## ruthenium (Ru) (P6$_{3}$/mmc, No. 194), freestanding 2.99 nm thick membrane with (0001) surface orientation, made, 14 monolayers
r2SCAN results
remark: this method missed its lab check on elements' work functions
workfunction ϕ: 4.98 eV

## tantalum (Ta) (Im-3m, No. 229), freestanding 0.7 nm thick membrane with (110) surface orientation, made, 3 atomic layers thick, top surface covered by an ordered oxygen overlayer at 6.5 atoms nm⁻²
RPBE on rescaled r2SCAN geometries results
remark: this method missed its lab check on elements' work functions
average work function of the top and bottom surfaces: 4.62 eV

## titanium nitride (TiN) (Fm-3m, No. 225), freestanding 0.37 nm thick membrane with (111) surface orientation, made, atomic layers: 3, termination: Ti on both faces
r2SCAN results
remark: this method missed its lab check on elements' work functions; magnetic here, unlike the bulk, perhaps spuriously
workfunction ϕ: 4.55 eV

## molybdenum (Mo) (Im-3m, No. 229), freestanding 3 nm thick membrane with (100) surface orientation, made, 19 monolayers
r2SCAN results
remark: this method missed its lab check on elements' work functions
workfunction ϕ: 3.73 eV

## pseudomorphic Ru on Hf(0001), 2 monolayers
r2SCAN+rVV10 results
remark: the slab's magnetism may be an artefact
vacuum level relative to the Fermi level: 4.55 eV
d$_{min}$ between first-ML atoms and substrate Hf: 2.75 Å
layer-resolved Hirshfeld spin moment per atom of the top layer, absolute value: 1.88 Bohr magnetons
top-layer d-band centroid relative to the Fermi energy: -1.46 eV

## (100) facet of HfN, Hf/N-terminated, with adsorbed OH, cell cross-section 1.03 nm^2
rev-vdW-DF2 results
remark: the surface itself rearranges; lies above a mixture of thinner and denser layers in rev-vdW-DF2; the program warned about an electronic state
WF at 10.7 per nm²: 4.26 eV
Δq$_{Bader}$ per adsorbate (mean, negative for electron gain) at 10.7 nm⁻²: -0.63 e

## ruthenium aluminide (RuAl) (Pm-3m, No. 221), freestanding 1.94 nm thick membrane with (100) surface orientation, made, atomic layers: 13, termination: Al on both faces
r2SCAN results
remark: this method missed its lab check on elements' work functions
workfunction ϕ: 3.17 eV

## bare (111) face of copper, inhibitor layer of tris(dimethylamino)(methyl)silane (bound by SiMe(NMe2)3 → SiC7H20N3* + ½ H2), inhibitor coverage 0.7 nm⁻² (molecules), 1.48 nm² cell
r2SCAN+rVV10 results
remark: this layer may not form
electronic work function (eWF): 3.60 eV

## Nb (Im-3m), free-standing 1.32 nm diameter [100] nanowire, 25 atoms per repeat
PBEsol on rescaled r2SCAN geometries results
remark: this method missed its lab check on elements' work functions
workfunction ϕ: 4.04 eV

## an adlayer of CH3 on Ni(111), 0.85 nm² cell
rev-vdW-DF2 results
WF at 5.9 per nm²: 4.02 eV
Δq$_{Bader}$ per adsorbate (mean, negative for electron gain) at 5.9 nm⁻²: -0.30 e
WF at 7.1 per nm²: 4.12 eV
Δq$_{Bader}$ per adsorbate (mean, negative for electron gain) at 7.1 nm⁻²: -0.29 e
WF at 8.3 per nm²: 4.23 eV
Δq$_{Bader}$ per adsorbate (mean, negative for electron gain) at 8.3 nm⁻²: -0.28 e

## titanium disilicide (TiSi$_{2}$) (Fddd, No. 70), freestanding 0.87 nm thick membrane with (111) surface orientation, made, 14-atomic-layer slab, Si termination on both sides, each truncated 0.28 Å above the underlying Si layer, axes chosen so that a < b < c
PBEsol on rescaled r2SCAN geometries results
remark: this method missed its lab check on elements' work functions; partly reconstructed from the ideal cut
workfunction ϕ: 4.98 eV

## N,N'-dimethylacetamidinate (Me-amd) adlayer on Co/Si-terminated CoSi$_{2}$(110), 1.21 nm² cell, Me-amd: N,N'-dimethylacetamidinate
rev-vdW-DF2 results
WF at 0.8 per nm²: 3.92 eV
Δq$_{Bader}$ per adsorbate (mean, negative for electron gain) at 0.8 nm⁻²: -0.64 e
WF at 1.6 per nm²: 3.16 eV
Δq$_{Bader}$ per adsorbate (mean, negative for electron gain) at 1.6 nm⁻²: -0.69 e
WF at 2.5 per nm²: 2.68 eV
Δq$_{Bader}$ per adsorbate (mean, negative for electron gain) at 2.5 nm⁻²: -0.73 e

## CuAl2 (I4/mcm), free-standing 2.9 nm thick (100) film, 29 atomic layers, both faces Al-terminated and cut 1.09 Å above the next Al layer
r2SCAN results
remark: this method missed its lab check on elements' work functions
workfunction ϕ: 4.53 eV

## rhodium (Rh) (Fm-3m, No. 225), freestanding 3.04 nm thick membrane with (100) surface orientation, made, 16 monolayers
PBEsol on rescaled r2SCAN geometries results
remark: this method missed its lab check on elements' work functions
workfunction ϕ: 5.21 eV

## CoAl (Pm-3m), free-standing 1.2 nm thick (110) film, 6 atomic layers
PBEsol results
remark: this method missed its lab check on elements' work functions
workfunction ϕ: 4.95 eV

## gold (Au) (Fm-3m, No. 225), freestanding 0.73 nm thick membrane with (110) surface orientation, made, 5 monolayers
RPBE on rescaled r2SCAN geometries results
remark: this method missed its lab check on elements' work functions
workfunction ϕ: 4.83 eV

## niobium disilicide (NbSi$_{2}$) (P6$_{2}$22, No. 180), freestanding 0.22 nm thick membrane with (0001) surface orientation, made, number of atomic layers N = 1
PBEsol on rescaled r2SCAN geometries results
remark: this method missed its lab check on elements' work functions
workfunction ϕ: 4.71 eV

## an adlayer of Cp on Si-terminated NiSi2(111), 1.15 nm² cell
rev-vdW-DF2 results
WF at 3.5 per nm²: 4.23 eV
Δq$_{Bader}$ per adsorbate (mean, negative for electron gain) at 3.5 nm⁻²: -1.07 e
WF at 4.3 per nm²: 4.15 eV
Δq$_{Bader}$ per adsorbate (mean, negative for electron gain) at 4.3 nm⁻²: -0.73 e
WF at 5.2 per nm²: 4.29 eV
Δq$_{Bader}$ per adsorbate (mean, negative for electron gain) at 5.2 nm⁻²: -0.59 e

## N(CH$_{3}$)$_{2}$ adlayer on the Si-terminated ZrSi$_{2}$(021) surface (c < a < b), cell cross-section 0.92 nm^2
rev-vdW-DF2 results
remark: the surface itself rearranges; a forced packing, past saturation; may be far too high, as forms that rebuild the surface were set aside
WF at 7.6 per nm²: 2.96 eV
Δq$_{Bader}$ per adsorbate (mean, negative for electron gain) at 7.6 nm⁻²: -0.80 e

## SiF overlayer on Ir(111), cell cross-section 1.03 nm^2
rev-vdW-DF2 results
WF at 7.8 per nm²: 5.80 eV
Δq$_{Bader}$ per adsorbate (mean, negative for electron gain) at 7.8 nm⁻²: 1.13 e
WF at 9.7 per nm²: 5.75 eV
Δq$_{Bader}$ per adsorbate (mean, negative for electron gain) at 9.7 nm⁻²: 1.13 e
WF at 10.7 per nm²: 5.77 eV
Δq$_{Bader}$ per adsorbate (mean, negative for electron gain) at 10.7 nm⁻²: 1.09 e

## pseudomorphic Zn on bare TiN(111), ending in Ti, 2 monolayers
r2SCAN+rVV10 results
remark: the slab's magnetism may be an artefact
vacuum level relative to the Fermi level: 4.51 eV
d$_{min}$ between first-ML atoms and substrate Ti: 2.75 Å
first-layer Bader charge per atom: -0.46 e
layer-resolved Hirshfeld spin moment per atom of the top layer, absolute value: 0.00 Bohr magnetons

## MoSi2 (I4/mmm), free-standing 1.81 nm thick (110) film, 8 atomic layers, with 5.6 O atoms/nm² adsorbed in an ordered layer on the top face
r2SCAN results
remark: this method missed its lab check on elements' work functions
average work function of the top and bottom surfaces: 4.34 eV

## pseudomorphic Ta on bare MgO(100), 1 monolayer
r2SCAN+rVV10 results
vacuum level relative to the Fermi level: 4.85 eV
d$_{min}$ between first-ML atoms and substrate O: 2.21 Å
first-layer Bader charge per atom: -0.05 e
layer-resolved Hirshfeld spin moment per atom of the top layer, absolute value: 0.40 Bohr magnetons
top-layer d-band centroid relative to the Fermi energy: 0.88 eV

## nickel monoaluminide (NiAl) (Pm-3m, No. 221), freestanding 0.74 nm thick membrane with (111) surface orientation, made, 9 atomic layers thick, Al-terminated top and bottom, top side covered with 7.1 ordered Cl adatoms per nm²
PBEsol on rescaled r2SCAN geometries results
remark: this method missed its lab check on elements' work functions
average work function of the top and bottom surfaces: 5.16 eV